First-principles data

According to GGA-PBEsol, RuCu2Ti in F-43m has a V/N of 13.0 A^3/atom. At the HSE06 hybrid DFT level, Y2Se3 in C2/m (-1.5% biaxial strain in the (001) plane) shows a V/N of 28.3 A^3/atom. According to rMS-RPBEl, Pt₃CuAl₂ in No. 156 (biaxially strained by +3.6% in the (0001) plane) has a V/N of 15.2 A^3/atom. At the r²SCAN+D3(BJ) level, InGa₂S₂Se in No. 8 shows a V/N of 24.8 A^3/atom.